Relaxed structures from a DFT study of Sc on Al's site next to Ti on Al's site in AlN (P63mc)

They can include metastable forms and reference structures, such as a clean host or a free molecule. Learned potentials proposed many of the starting structures, and made any amorphous part.

A periodic cell (Al148N150ScTi, charge +1), relaxed in HSE06:
300
Lattice="15.5237 0 0 -7.7618 13.4439 0 0 0 14.9044" pbc="T T T"
Al 6.209 1.789 -0.001
Al 12.419 1.791 -0.001
Al -1.551 4.481 -0.001
Al 4.653 4.48 0
Al 7.759 4.476 0.019
Al 10.87 4.476 0.01
Al -3.098 7.172 0.01
Al 0.001 7.172 -0.001
Al 3.101 7.172 -0.001
Al 6.203 7.171 0.019
Al 9.315 7.171 0.002
Al -4.653 9.865 0.01
Al 7.759 9.865 0.01
Al -3.103 12.549 -0.001
Al 6.207 12.55 -0.001
Al -6.21 12.55 -0.001
N -0.001 1.793 1.895
N 3.103 1.792 1.896
N 6.209 1.79 1.896
N 9.314 1.79 1.895
N 12.418 1.791 1.896
N -1.552 4.481 1.896
N 1.551 4.481 1.896
N 4.654 4.48 1.897
N 7.76 4.481 1.921
N 10.868 4.479 1.907
N -3.102 7.171 1.906
N 0 7.172 1.895
N 3.102 7.171 1.896
N 6.208 7.17 1.921
N 9.312 7.17 1.913
N -4.655 9.861 1.906
N -1.551 9.86 1.895
N 1.551 9.86 1.895
N 4.654 9.861 1.895
N 7.76 9.862 1.907
N -6.21 12.55 1.896
N -3.104 12.548 1.895
N 0 12.547 1.895
N 3.103 12.547 1.895
N 6.208 12.549 1.896
Al 1.551 0.898 2.481
Al 4.654 0.895 2.479
Al 7.761 0.893 2.48
Al 10.868 0.894 2.479
Al 13.972 0.897 2.48
Al 0 3.584 2.481
Al 3.099 3.582 2.481
Al 6.199 3.578 2.478
Al 9.32 3.576 2.479
Al 12.425 3.581 2.481
Al -1.548 6.272 2.48
Al 1.549 6.273 2.479
Al 4.645 6.27 2.478
Al 7.764 6.275 2.491
Al 10.871 6.273 2.482
Al -3.1 8.966 2.482
Al 0 8.964 2.48
Al 3.101 8.965 2.48
Al 6.204 8.973 2.479
Al 9.316 8.968 2.482
Al -4.657 11.657 2.48
Al -1.552 11.652 2.48
Al 1.551 11.651 2.48
Al 4.655 11.654 2.479
Al 7.761 11.659 2.481
N 1.551 0.897 4.379
N 4.654 0.896 4.376
N 7.761 0.895 4.379
N 10.867 0.895 4.377
N 13.972 0.897 4.377
N 0 3.584 4.379
N 3.101 3.583 4.38
N 6.199 3.578 4.377
N 9.318 3.576 4.378
N 12.423 3.582 4.378
N -1.548 6.271 4.376
N 1.549 6.272 4.376
N 4.645 6.269 4.377
N 7.763 6.275 4.429
N 10.869 6.273 4.392
N -3.101 8.966 4.377
N 0 8.963 4.378
N 3.103 8.963 4.379
N 6.203 8.972 4.378
N 9.315 8.966 4.392
N -4.658 11.658 4.376
N -1.552 11.652 4.378
N 1.552 11.652 4.379
N 4.655 11.654 4.377
N 7.761 11.658 4.378
Al 7.759 4.449 4.917
Al 6.179 7.185 4.917
Al -0.001 1.793 4.964
Al 3.102 1.79 4.963
Al 6.205 1.781 4.96
Al 9.316 1.78 4.962
Al 12.42 1.789 4.962
Al -1.549 4.48 4.964
Al 1.548 4.481 4.963
Al 4.647 4.476 4.961
Al 10.874 4.47 4.954
Al -3.089 7.176 4.955
Al 0.001 7.172 4.962
Al 3.092 7.173 4.96
Al 9.335 7.183 4.95
Al -4.645 9.871 4.955
Al -1.549 9.862 4.965
Al 1.549 9.861 4.964
Al 4.647 9.868 4.962
Al 7.755 9.871 4.954
Al -3.104 12.548 4.962
Al -0.001 12.545 4.964
Al 3.103 12.547 4.963
Al -6.209 12.552 4.964
Al 6.206 12.552 4.962
N 7.755 4.423 6.839
N -3.082 7.179 6.848
N 6.155 7.194 6.839
N -4.639 9.876 6.848
N -0.001 1.792 6.862
N 3.104 1.791 6.862
N 6.205 1.777 6.858
N 9.315 1.78 6.863
N 12.418 1.787 6.86
N -1.552 4.482 6.863
N 1.55 4.482 6.862
N 4.654 4.48 6.863
N 10.869 4.465 6.85
N 0.003 7.174 6.858
N 3.089 7.175 6.858
N 9.344 7.188 6.913
N -1.549 9.862 6.864
N 1.55 9.861 6.862
N 4.646 9.867 6.862
N 7.748 9.87 6.85
N -6.209 12.549 6.863
N -3.1 12.549 6.858
N 0 12.546 6.862
N 3.101 12.546 6.862
N 6.204 12.551 6.86
Al 13.972 0.897 7.449
Al 12.431 3.572 7.449
Al 10.941 6.243 7.434
Al -1.536 6.273 7.449
Ti 7.721 6.251 7.365
Al -3.097 8.968 7.448
Al 0.001 8.964 7.45
Al 9.325 9.044 7.434
Al -4.65 11.666 7.449
Al -1.551 11.652 7.45
Al 1.551 11.651 7.449
Al 7.756 11.669 7.449
Al 1.55 0.898 7.45
Al 4.651 0.888 7.45
Al 7.76 0.887 7.451
Al 10.871 0.888 7.45
Al 6.172 3.544 7.456
Al 0 3.583 7.45
Al 3.092 3.578 7.451
Al 9.343 3.551 7.453
Al 1.542 6.273 7.45
Al 4.602 6.262 7.456
Al 3.095 8.967 7.451
Al 6.194 9.005 7.453
Al 4.652 11.661 7.45
N 1.551 0.901 9.347
N 4.654 0.897 9.347
N 7.761 0.896 9.349
N 10.867 0.895 9.349
N 13.972 0.897 9.346
N 0.003 3.582 9.347
N 3.099 3.582 9.347
N 6.186 3.557 9.345
N 9.315 3.587 9.346
N 12.437 3.559 9.345
N 7.612 6.188 9.25
N 11 6.201 9.304
N -1.52 6.27 9.346
N 1.551 6.272 9.347
N 4.62 6.269 9.345
N -3.106 8.962 9.35
N 0.002 8.964 9.349
N 3.104 8.963 9.349
N 6.211 8.963 9.346
N 9.317 9.115 9.304
N -4.644 11.683 9.346
N -1.551 11.653 9.349
N 1.552 11.652 9.347
N 4.655 11.653 9.349
N 7.748 11.681 9.345
Al -0.001 1.793 9.935
Al 3.102 1.791 9.936
Al 6.202 1.772 9.943
Al 9.316 1.782 9.939
Al 12.425 1.78 9.939
Al 7.732 4.417 9.94
Al 10.902 4.447 9.941
Al -1.544 4.477 9.934
Al 1.549 4.48 9.936
Al 4.642 4.473 9.94
Al -3.053 7.166 9.94
Al 0.012 7.173 9.939
Al 3.083 7.174 9.943
Al 6.138 7.177 9.94
Sc 9.326 7.177 9.89
Al -4.636 9.907 9.94
Al -1.548 9.862 9.936
Al 1.55 9.863 9.936
Al 4.648 9.866 9.939
Al 7.749 9.908 9.941
Al 0.002 12.545 9.936
Al 3.102 12.546 9.937
Al -6.209 12.558 9.934
Al -3.097 12.557 9.939
Al 6.201 12.56 9.939
N -0.001 1.793 11.832
N 3.105 1.793 11.833
N 6.209 1.792 11.837
N 9.313 1.796 11.834
N 12.418 1.791 11.835
N -1.553 4.482 11.833
N 1.552 4.482 11.833
N 4.657 4.482 11.835
N 7.759 4.485 11.828
N 10.868 4.48 11.837
N -3.102 7.169 11.837
N 0.003 7.172 11.836
N 3.104 7.171 11.837
N 6.211 7.166 11.828
N -4.657 9.862 11.837
N -1.553 9.859 11.833
N 1.553 9.86 11.833
N 4.659 9.857 11.834
N 7.761 9.862 11.837
N -6.21 12.548 11.833
N 0.001 12.548 11.833
N 3.104 12.548 11.833
N 6.207 12.549 11.835
N -3.103 12.55 11.836
N 9.311 7.169 11.942
Al 1.551 0.898 12.419
Al 4.655 0.897 12.424
Al 7.762 0.894 12.422
Al 10.867 0.895 12.421
Al 13.972 0.897 12.422
Al 0 3.584 12.419
Al 3.101 3.583 12.421
Al 6.205 3.582 12.428
Al 9.316 3.585 12.427
Al 12.424 3.581 12.425
Al -1.547 6.273 12.424
Al 1.551 6.273 12.424
Al 4.651 6.272 12.428
Al -3.103 8.964 12.424
Al 0 8.964 12.421
Al 3.103 8.965 12.422
Al 6.21 8.965 12.427
Al -4.656 11.658 12.424
Al -1.551 11.652 12.421
Al 1.552 11.652 12.42
Al 4.656 11.653 12.421
Al 7.76 11.658 12.425
Al 7.749 6.267 12.461
Al 10.882 6.266 12.455
Al 9.315 8.981 12.455
N 1.552 0.897 14.316
N 4.656 0.898 14.319
N 7.762 0.896 14.318
N 10.866 0.897 14.317
N 13.971 0.897 14.318
N 0 3.585 14.316
N 3.104 3.585 14.317
N 6.21 3.586 14.324
N 9.311 3.588 14.325
N 12.419 3.584 14.32
N -1.551 6.274 14.32
N 1.552 6.273 14.319
N 4.657 6.275 14.324
N 7.751 6.268 14.349
N 10.875 6.269 14.345
N -3.106 8.963 14.322
N 0 8.963 14.317
N 3.104 8.963 14.318
N 6.21 8.959 14.325
N 9.314 8.973 14.345
N -4.657 11.654 14.32
N -1.552 11.652 14.317
N 1.552 11.652 14.316
N 4.656 11.651 14.317
N 7.76 11.653 14.32
Al 0 1.793 14.903
Al 3.103 1.792 14.903
Al 9.314 1.79 14.903
Al 1.551 4.481 14.903
Al -1.551 9.86 14.903
Al 1.551 9.86 14.903
Al 4.654 9.861 14.903
Al 0 12.547 14.903
Al 3.103 12.547 14.902

A periodic cell (Al148N150ScTi, net moment 1 μB), relaxed in HSE06:
300
Lattice="15.5237 0 0 -7.7618 13.4439 0 0 0 14.9044" pbc="T T T"
Al 0 1.793 -0.001
Al 3.103 1.793 -0.001
Al 6.208 1.789 0
Al 12.419 1.791 -0.001
Al 1.551 4.48 -0.001
Al 4.653 4.479 0.001
Al 7.759 4.481 0.012
Al 10.869 4.477 0.004
Al -3.102 7.17 0.003
Al 3.101 7.172 0
Al 6.207 7.168 0.012
Al -4.656 9.862 0.003
Al 1.55 9.859 0
Al 7.759 9.864 0.004
Al -0.001 12.546 0
Al 3.103 12.547 -0.001
Al 6.208 12.549 -0.001
N 0.001 1.793 1.896
N 3.104 1.793 1.896
N 6.21 1.79 1.896
N 9.314 1.788 1.894
N 12.419 1.791 1.895
N -1.55 4.48 1.894
N 1.553 4.481 1.896
N 4.654 4.48 1.897
N 7.762 4.485 1.918
N 10.87 4.478 1.899
N -3.102 7.171 1.898
N 0.001 7.172 1.894
N 3.102 7.172 1.896
N 6.212 7.169 1.917
N 9.31 7.168 1.908
N -4.655 9.861 1.898
N -1.551 9.86 1.894
N 1.551 9.86 1.897
N 4.653 9.861 1.894
N 7.76 9.864 1.899
N -3.103 12.548 1.894
N 0 12.547 1.897
N 3.103 12.547 1.895
N 6.208 12.549 1.895
N -6.21 12.551 1.894
Al 1.552 0.898 2.482
Al 4.656 0.895 2.48
Al 7.762 0.894 2.482
Al 10.868 0.895 2.481
Al 13.972 0.897 2.481
Al 0.001 3.585 2.482
Al 3.103 3.584 2.484
Al 6.203 3.58 2.479
Al 9.32 3.578 2.477
Al 12.424 3.583 2.481
Al -1.549 6.272 2.478
Al 1.551 6.274 2.48
Al 4.65 6.271 2.479
Al 7.765 6.276 2.512
Al 10.87 6.272 2.479
Al -3.102 8.965 2.479
Al 0 8.963 2.481
Al 3.103 8.965 2.482
Al 6.206 8.972 2.477
Al 9.315 8.967 2.479
Al -4.657 11.656 2.478
Al -1.552 11.651 2.481
Al 1.552 11.651 2.483
Al 4.656 11.654 2.48
Al 7.762 11.657 2.481
N 1.553 0.899 4.38
N 4.655 0.896 4.376
N 7.763 0.895 4.38
N 10.871 0.894 4.377
N 13.974 0.898 4.378
N 0.003 3.585 4.38
N 3.105 3.585 4.382
N 6.2 3.576 4.373
N 9.325 3.572 4.368
N 12.427 3.581 4.376
N -1.544 6.27 4.372
N 1.55 6.273 4.376
N 4.645 6.27 4.373
N 10.879 6.27 4.377
N -3.1 8.966 4.373
N 0.001 8.963 4.378
N 3.104 8.965 4.38
N 6.203 8.979 4.368
N 9.316 8.976 4.377
N -4.656 11.661 4.372
N -1.552 11.652 4.378
N 1.553 11.652 4.38
N 4.656 11.657 4.377
N 7.762 11.66 4.376
N 7.765 6.276 4.454
Al 7.765 4.438 4.946
Al 6.173 7.195 4.946
Al 0.001 1.794 4.966
Al 3.105 1.793 4.966
Al 6.207 1.784 4.965
Al 9.32 1.783 4.967
Al 12.422 1.79 4.964
Al -1.548 4.481 4.965
Al 1.553 4.482 4.966
Al 4.656 4.481 4.967
Al 10.872 4.472 4.955
Al -3.088 7.173 4.954
Al 0.002 7.171 4.963
Al 3.095 7.173 4.965
Al 9.353 7.193 4.975
Al -4.647 9.872 4.954
Al -1.55 9.861 4.966
Al 1.551 9.86 4.967
Al 4.651 9.869 4.967
Al 7.757 9.869 4.955
Al -3.103 12.55 4.963
Al 0 12.546 4.967
Al 3.105 12.548 4.966
Al -6.208 12.552 4.965
Al 6.208 12.552 4.964
N 7.778 4.342 6.834
N 10.875 4.463 6.849
N -3.062 7.178 6.844
N 6.097 7.254 6.834
N -4.629 9.893 6.844
N 7.75 9.876 6.849
N 0.002 1.794 6.863
N 3.106 1.794 6.865
N 6.202 1.766 6.86
N 9.327 1.763 6.865
N 12.422 1.787 6.861
N -1.547 4.48 6.864
N 1.554 4.482 6.865
N 4.664 4.486 6.868
N 0.005 7.173 6.859
N 3.078 7.177 6.86
N 9.426 7.235 6.874
N -1.547 9.862 6.864
N 1.548 9.862 6.864
N 4.638 9.885 6.865
N 0 12.543 6.864
N 3.102 12.547 6.863
N -6.208 12.554 6.864
N -3.099 12.551 6.859
N 6.206 12.554 6.861
Ti 7.707 6.242 7.318
Al 12.43 3.576 7.45
Al 10.938 6.258 7.423
Al -3.1 8.966 7.443
Al 0 8.963 7.45
Al 9.336 9.033 7.423
Al -1.552 11.652 7.45
Al 7.759 11.666 7.449
Al 1.553 0.901 7.452
Al 4.653 0.889 7.453
Al 7.763 0.888 7.451
Al 10.876 0.885 7.454
Al 13.974 0.898 7.451
Al 6.194 3.543 7.457
Al 9.344 3.542 7.459
Al 0.004 3.584 7.452
Al 3.104 3.585 7.453
Al -1.533 6.273 7.451
Al 1.543 6.274 7.453
Al 4.613 6.282 7.457
Al 3.098 8.968 7.451
Al 6.187 9.01 7.459
Al -4.649 11.669 7.451
Al 1.552 11.651 7.45
Al 4.652 11.665 7.454
N 1.552 0.902 9.348
N 13.973 0.898 9.348
N 6.181 3.542 9.35
N 0.004 3.582 9.348
N 3.099 3.582 9.349
N 12.44 3.555 9.347
N 7.59 6.175 9.343
N 11.007 6.187 9.297
N -1.519 6.269 9.348
N 4.606 6.27 9.35
N -3.109 8.96 9.347
N 0 8.963 9.35
N 9.309 9.128 9.297
N -4.645 11.683 9.348
N -1.552 11.651 9.35
N 1.552 11.651 9.349
N 7.746 11.685 9.347
N 4.652 0.892 9.35
N 7.761 0.891 9.351
N 10.868 0.891 9.353
N 9.316 3.578 9.358
N 1.546 6.272 9.35
N 3.099 8.965 9.351
N 6.204 8.968 9.358
N 4.654 11.656 9.353
Sc 9.296 7.16 9.834
Al 0 1.793 9.935
Al 3.103 1.792 9.936
Al 6.201 1.771 9.944
Al 9.315 1.783 9.942
Al 12.425 1.779 9.94
Al 7.722 4.431 9.945
Al 10.897 4.444 9.937
Al -1.546 4.477 9.933
Al 1.551 4.481 9.936
Al 4.649 4.477 9.936
Al -3.064 7.16 9.933
Al 0.008 7.172 9.94
Al 3.081 7.174 9.944
Al 6.146 7.161 9.944
Al -4.646 9.9 9.933
Al -1.553 9.859 9.933
Al 1.549 9.862 9.936
Al 4.649 9.864 9.942
Al 7.745 9.904 9.937
Al 0 12.544 9.936
Al 3.101 12.546 9.94
Al -6.21 12.556 9.933
Al -3.099 12.554 9.94
Al 6.201 12.56 9.94
N -0.001 1.792 11.834
N 3.104 1.792 11.834
N 6.207 1.786 11.841
N 9.313 1.788 11.839
N 12.419 1.789 11.837
N -1.553 4.48 11.833
N 1.551 4.481 11.834
N 4.656 4.481 11.837
N 7.756 4.468 11.844
N 10.868 4.476 11.837
N -3.103 7.168 11.834
N 0 7.171 11.838
N 3.097 7.172 11.841
N 6.194 7.172 11.844
N -4.659 9.862 11.834
N -1.555 9.858 11.832
N 1.549 9.86 11.834
N 4.653 9.86 11.839
N 7.758 9.863 11.837
N -6.211 12.549 11.833
N -3.104 12.547 11.838
N -0.001 12.545 11.834
N 3.102 12.546 11.836
N 6.206 12.55 11.837
N 9.31 7.168 11.919
Al 1.551 0.897 12.419
Al 4.654 0.894 12.424
Al 7.761 0.892 12.423
Al 10.866 0.894 12.422
Al 13.972 0.897 12.423
Al 0 3.584 12.419
Al 3.102 3.584 12.42
Al 6.204 3.578 12.429
Al 9.313 3.582 12.425
Al 12.421 3.581 12.422
Al -1.551 6.272 12.421
Al 1.549 6.272 12.424
Al 4.648 6.273 12.429
Al 7.747 6.266 12.433
Al 10.871 6.269 12.438
Al -3.107 8.961 12.418
Al -0.002 8.963 12.42
Al 3.1 8.964 12.423
Al 6.206 8.963 12.425
Al 9.312 8.969 12.438
Al -1.553 11.65 12.42
Al -4.658 11.654 12.421
Al 1.55 11.65 12.421
Al 4.655 11.653 12.422
Al 7.76 11.656 12.422
N 1.552 0.897 14.316
N 4.655 0.896 14.32
N 7.761 0.894 14.319
N 10.866 0.895 14.318
N 13.972 0.897 14.319
N 0 3.584 14.316
N 3.103 3.584 14.317
N 6.207 3.583 14.327
N 9.312 3.585 14.326
N 12.42 3.583 14.319
N -1.552 6.273 14.318
N 1.551 6.273 14.32
N 4.654 6.274 14.327
N 7.75 6.267 14.334
N 10.872 6.269 14.335
N -3.106 8.962 14.317
N -0.001 8.963 14.317
N 3.102 8.963 14.319
N 6.208 8.961 14.326
N 9.313 8.971 14.335
N -4.658 11.653 14.318
N -1.553 11.651 14.317
N 1.551 11.651 14.318
N 4.656 11.652 14.318
N 7.76 11.654 14.319
Al 9.313 1.79 14.903
Al -1.552 4.48 14.902
Al -0.001 7.171 14.902
Al 9.309 7.168 14.899
Al -1.553 9.859 14.902
Al 4.654 9.86 14.903
Al -6.21 12.549 14.902
Al -3.105 12.547 14.902

A periodic cell (Al148N150ScTi, charge -1, net moment 2 μB), relaxed in HSE06:
300
Lattice="15.5237 0 0 -7.7618 13.4439 0 0 0 14.9044" pbc="T T T"
Al -0.006 1.8 0.001
Al 3.089 1.829 0.004
Al 6.219 1.836 0.008
Al 9.313 1.792 0.005
Al 12.417 1.795 0.003
Al -1.555 4.48 0.001
Al 1.543 4.491 0.004
Al 4.656 4.487 0
Al 7.766 4.489 0.005
Al 10.867 4.479 0.003
Al -3.102 7.163 0.001
Al 0.003 7.158 0.004
Al 3.103 7.17 0
Al 6.208 7.169 -0.001
Al 9.301 7.151 0.004
Al -1.529 9.828 0.004
Al 1.556 9.856 0
Al 4.655 9.859 -0.001
Al 0.042 12.535 0.008
Al 3.113 12.548 0.005
Al 6.185 12.547 0.004
N -4.667 9.648 1.843
N -6.398 12.645 1.843
N -0.022 1.827 1.897
N 3.104 1.801 1.907
N 6.241 1.844 1.905
N 9.32 1.796 1.902
N 12.415 1.797 1.899
N -1.554 4.481 1.899
N 1.549 4.488 1.903
N 4.656 4.488 1.902
N 7.767 4.487 1.902
N 10.868 4.477 1.899
N -3.086 7.135 1.897
N 9.294 7.131 1.899
N 0.003 7.165 1.903
N 3.103 7.17 1.899
N 6.206 7.168 1.9
N -1.546 9.855 1.907
N 1.557 9.856 1.902
N 4.653 9.857 1.9
N 7.757 9.857 1.895
N 0.06 12.55 1.905
N 3.111 12.55 1.902
N 6.165 12.551 1.899
N -2.893 12.671 2.011
Ti -4.643 11.66 2.201
Al 1.525 0.921 2.486
Al 7.764 0.898 2.487
Al 10.868 0.897 2.486
Al 13.969 0.898 2.481
Al 4.696 0.957 2.528
Al -0.006 3.597 2.49
Al 3.102 3.591 2.49
Al 6.218 3.608 2.495
Al 9.315 3.586 2.486
Al 12.419 3.586 2.485
Al -1.545 6.264 2.49
Al 1.554 6.276 2.489
Al 4.654 6.277 2.486
Al 7.753 6.266 2.492
Al 10.867 6.272 2.481
Al -3.098 8.928 2.486
Al 9.299 8.922 2.489
Al 0.003 8.958 2.49
Al 3.105 8.96 2.486
Al 6.208 8.963 2.482
Al 1.576 11.648 2.495
Al 4.646 11.649 2.492
Al -1.48 11.656 2.528
Al 7.719 11.66 2.489
N 1.55 0.909 4.386
N 4.665 0.936 4.42
N 7.765 0.899 4.391
N 10.869 0.897 4.385
N 13.97 0.898 4.382
N -0.001 3.59 4.388
N 3.104 3.594 4.389
N 6.214 3.598 4.394
N 9.315 3.587 4.385
N 12.42 3.586 4.384
N -1.549 6.271 4.388
N 1.554 6.276 4.387
N 4.657 6.277 4.385
N 7.76 6.275 4.39
N 10.867 6.273 4.382
N -3.095 8.955 4.386
N 0.007 8.958 4.389
N 3.107 8.961 4.385
N 6.208 8.962 4.382
N 9.309 8.956 4.387
N -1.514 11.639 4.42
N 1.566 11.65 4.394
N 4.656 11.65 4.39
N -4.647 11.658 4.421
N 7.753 11.651 4.387
Al -4.653 9.882 4.943
Al -6.187 12.541 4.943
Al -3.105 12.548 4.925
Al 0 1.793 4.969
Al 3.102 1.798 4.979
Al 6.218 1.804 4.986
Al 9.317 1.795 4.969
Al 12.42 1.794 4.967
Al -1.553 4.482 4.973
Al 1.551 4.484 4.971
Al 4.657 4.485 4.972
Al 7.766 4.486 4.975
Al 10.868 4.483 4.967
Al -3.104 7.171 4.969
Al 0.001 7.169 4.971
Al 3.106 7.171 4.971
Al 6.209 7.173 4.97
Al 9.316 7.172 4.97
Al -1.549 9.855 4.979
Al 1.555 9.858 4.972
Al 4.659 9.858 4.97
Al 7.765 9.861 4.965
Al 0.014 12.55 4.986
Al 3.11 12.55 4.975
Al 6.212 12.549 4.97
N -0.004 1.797 6.866
N 3.103 1.797 6.878
N 6.217 1.8 6.883
N 9.319 1.796 6.867
N 12.418 1.794 6.866
N -1.554 4.481 6.869
N 1.551 4.484 6.868
N 4.657 4.485 6.869
N 7.765 4.483 6.871
N 10.867 4.481 6.866
N -3.104 7.165 6.866
N 0.001 7.169 6.868
N 3.105 7.171 6.869
N 6.208 7.171 6.867
N 9.314 7.167 6.867
N -4.656 9.852 6.863
N -1.55 9.856 6.878
N 1.555 9.858 6.869
N 4.656 9.858 6.867
N 7.76 9.858 6.865
N -6.215 12.553 6.863
N -3.092 12.556 6.859
N 0.01 12.551 6.883
N 3.107 12.55 6.871
N 6.206 12.55 6.867
Al 1.549 0.894 7.446
Al 4.66 0.891 7.449
Al 13.971 0.898 7.45
Al 10.867 6.273 7.45
Al -3.109 8.962 7.446
Al 6.21 8.964 7.45
Al 9.318 8.965 7.442
Al -4.65 11.656 7.421
Al -1.556 11.657 7.449
Al 7.765 11.654 7.442
Al 7.767 0.9 7.457
Al 10.868 0.898 7.453
Al 0 3.586 7.452
Al 3.104 3.588 7.453
Al 6.21 3.59 7.456
Al 9.316 3.586 7.453
Al 12.418 3.585 7.452
Al -1.553 6.274 7.452
Al 1.553 6.275 7.454
Al 4.657 6.276 7.455
Al 7.762 6.276 7.451
Al 0.002 8.962 7.453
Al 3.106 8.963 7.455
Al 1.557 11.65 7.456
Al 4.659 11.651 7.451
N 1.547 0.898 9.344
N 7.767 0.9 9.349
N 13.968 0.898 9.346
N -0.001 3.587 9.348
N 3.104 3.591 9.347
N 12.418 3.585 9.35
N -1.552 6.273 9.348
N 1.553 6.275 9.35
N 7.759 6.274 9.347
N 10.866 6.27 9.346
N -3.106 8.958 9.344
N 0.005 8.96 9.347
N 6.206 8.961 9.346
N 9.311 8.96 9.342
N 4.655 11.65 9.347
N -4.655 11.653 9.342
N 7.757 11.651 9.342
N 4.657 0.892 9.359
N 10.866 0.898 9.351
N 6.208 3.59 9.35
N 9.315 3.585 9.351
N 4.656 6.275 9.351
N 3.104 8.962 9.351
N 1.556 11.649 9.35
N -1.557 11.654 9.359
Al -0.003 1.793 9.931
Al 3.099 1.796 9.923
Al 6.213 1.795 9.929
Al 9.315 1.793 9.94
Al 12.418 1.793 9.937
Al -1.553 4.481 9.935
Al 1.551 4.482 9.935
Al 4.655 4.482 9.938
Al 7.762 4.482 9.935
Al 10.866 4.481 9.937
Al -3.106 7.168 9.931
Al 0 7.169 9.935
Al 3.104 7.17 9.938
Al 6.209 7.171 9.935
Al 9.313 7.168 9.928
Al -4.659 9.858 9.923
Al -1.553 9.853 9.923
Al 1.552 9.858 9.938
Al 4.657 9.859 9.935
Al 7.76 9.858 9.925
Al -6.211 12.547 9.923
Al 3.105 12.548 9.935
Al 6.207 12.549 9.928
Al 0.003 12.55 9.929
Al -3.112 12.544 9.959
N -0.009 1.796 11.826
N 3.092 1.805 11.811
N 6.22 1.801 11.818
N 9.315 1.793 11.837
N 12.416 1.794 11.834
N -1.556 4.48 11.831
N 1.548 4.484 11.83
N 4.655 4.482 11.835
N 7.764 4.481 11.829
N 10.865 4.479 11.834
N -3.107 7.162 11.826
N -0.001 7.165 11.83
N 3.103 7.17 11.835
N 6.207 7.169 11.832
N 9.311 7.159 11.82
N -4.663 9.844 11.82
N -1.549 9.842 11.811
N 1.551 9.857 11.835
N 4.654 9.858 11.832
N 7.754 9.855 11.819
N 3.105 12.55 11.829
N -6.226 12.551 11.82
N 0.012 12.553 11.818
N 6.198 12.552 11.82
N -3.117 12.541 11.894
Al 1.549 0.902 12.406
Al 4.652 0.935 12.405
Al 7.759 0.895 12.422
Al 10.865 0.896 12.422
Al 13.968 0.895 12.419
Al -0.003 3.586 12.418
Al 3.099 3.589 12.422
Al 6.211 3.589 12.421
Al 9.313 3.585 12.422
Al 12.418 3.585 12.421
Al -1.554 6.272 12.418
Al 1.55 6.273 12.421
Al 4.656 6.274 12.423
Al 7.76 6.271 12.418
Al 10.864 6.273 12.419
Al 9.302 8.95 12.407
Al -3.102 8.957 12.406
Al 0 8.956 12.422
Al 3.104 8.962 12.423
Al 6.207 8.962 12.42
Al -4.705 11.624 12.437
Al -1.521 11.629 12.405
Al 7.744 11.648 12.407
Al 1.556 11.652 12.421
Al 4.654 11.652 12.418
N 1.546 0.916 14.296
N 7.759 0.895 14.323
N 10.866 0.897 14.32
N 13.966 0.898 14.318
N 4.655 1.068 14.268
N -0.005 3.591 14.314
N 3.088 3.618 14.319
N 6.222 3.618 14.314
N 9.315 3.585 14.32
N 12.418 3.585 14.318
N -1.55 6.267 14.314
N 1.552 6.274 14.318
N 4.654 6.278 14.318
N 7.754 6.268 14.312
N 10.865 6.269 14.318
N -3.091 8.948 14.296
N 0.02 8.933 14.319
N 9.272 8.913 14.29
N 3.106 8.959 14.318
N 6.199 8.957 14.316
N -4.839 11.547 14.324
N -1.405 11.564 14.268
N 1.587 11.646 14.314
N 4.647 11.648 14.312
N 7.698 11.641 14.29
Al -4.691 9.772 14.89
Al 7.757 9.857 14.896
Sc -3.103 12.549 14.888
Al -6.303 12.563 14.89
